Simulation summary

[HSE06] rhombohedral Ca₄Ga₂Al in R3̄m (remark: without LO-TO splitting): highest Γ-point phonon frequency = 231 cm⁻¹